Simulation summary

Q: What does RPBE//rev-vdW-DF2 give for the reaction SiHI3* → SiHI2* + I* on Ni/Si-terminated NiSi(111) (remark: the saddle is mainly another motion than the bond's breaking; further bonds break past the saddle)?
A: The energy of the transition state relative to the gas-phase reactant is 0.45 eV.

Task: estimate the r²SCAN+rVV10 result for wurtzite Al0.83Sc0.17N with La on 16.7% of the cation sites (stress-free, one quasi-random Al32Sc8La8N48 cell) (remark: not checked against measurements).
Answer: lattice constant a 3.328 Å and lattice constant c 5.198 Å

Task: estimate the PBEsol ΔSCF on r²SCAN+rVV10 geometries result for a Cl atom (bonded to Ta, and to Zn of the surface) of intact adsorbed TaCl5 on pristine am-InGaZnO4 surface (surface coverage 0.86 nm⁻²) (remark: not checked against measurements; one small patch, and a learned potential made the glass; partly dissociated, with a bond stretched by over 18%; a bond of the surface opens).
Answer: core-level Cl 2p3/2 binding-energy shift (relative to Cl bonded to Ta in gaseous TaCl5, 2.27 Å from its heavy neighbour) -1.28 eV

Q: What does ωB97M-V/SMD//B3LYP-D4 give for Zr–N bond breaking by HF2⁻(aq) in the ZrF3-NHZr(OH)3 cluster model of an oxidized Zr nitride surface (3 extra explicit H2O, [etchant] = 1 M, incoming ligand coordinates to the metal first) (remark: this method missed its lab check; includes the metal's uptake of water; the metal may hold too few waters; forms with a further bridge, which can be much lower, were left out)?
A: The electronic energy of the product complex relative to the separated reactants is -392.1 kJ/mol.